We ran r²SCAN on the magnesium tetraboride (101) surface [Pnma] (B termination above Mg, from the bulk band edges) and found that its electron affinity χ is 2.1 eV. We ran r2SCAN with HSE06 band edges on a magnesium substitutional on lanthanum in lanthanum(III) selenite [Pnma] (in the growth that favours it most) (remark: further charges may be stable) and found that its defect formation enthalpy with the Fermi energy at midgap is 1.01 eV. We ran r2SCAN with HSE06 band edges on Al on Si's site in Si2(CN2)N2 [Aea2] (remark: further charges may be stable) and found that its trap level Et − Ev (0/-) is 1.35 eV and its trap depth Ec − Et (0/-) is 4.42 eV. We ran RPA+ on r2SCAN's orbitals on diffusion of interstitial cobalt in zinc-blende ZnS (doubly positive, unpaired electrons: 3) (remark: this method missed its lab check) and found that its migration energy Em for 3D transport is 0.74 eV. When the complex formed by a carbon substitutional on aluminum and a nitrogen substitutional on oxygen in α-aluminum(III) oxide is calculated with HSE (remark: C_Al–N_O(-4) has rearranged away from the named sites; C_Al–N_O(-4) may not be converged; the host may rearrange around C_Al–N_O(-4)), the total spin moment for q = -4 is 0 μ_B. We ran r2SCAN+rVV10 with HSE06 band edges on an arsenic substitutional on tellurium in Cs2Te2 [Pbam] and found that its emission linewidth at 300 K for hole capture by the -1 charge state is 0.30 eV. We ran r2SCAN with HSE06 band edges on the dysprosium self-interstitial in RbDyO2 [R-3m] (in the growth that favours it most) (remark: further charges may be stable) and found that its ΔEf(q = +3) with the Fermi energy at the VBM is -2.99 eV, its ΔEf(q = +2) with the Fermi energy at the VBM is 1.23 eV and its ΔEf(q = +1) with the Fermi energy at the VBM is 4.50 eV. When a neutral Y vacancy in YBO2Se [Cmc21] (Y-rich) is calculated with r²SCAN, the formation energy of the unrelaxed defect is 11.43 eV and the total moment difference (final − initial) is 1 μ_B.